| crystal | symmetry | theory | remark | volume [Å³/atom] |
|---|---|---|---|---|
| ordered Sn<sub>0.5</sub>Ge<sub>0.5</sub>Se<sub>2</sub> | C2/m, #12 | PET-OMAD-S+D3(BJ) (machine-learned potential) | doubtful: it relaxed to a cell whose proportions differ from the given one's by over 8% | 21.9 |